DFT results

Crystal	Symmetry	System	Method	Calculated energy gap [eV]
LaAlSiO	P6₃mc, #186	at 5 GPa	r2SCAN0	1.78
In₂Ga₅PSb₆	R3m, #160	uniaxial strain ∥ [0001]: +1.2%	BLYP	0.00
Mn₃Al₂Sn	Cmmm, #65	-	HSEsol	0.00
InAl₃P₂As₂	R3m, #160	-	GAM	1.74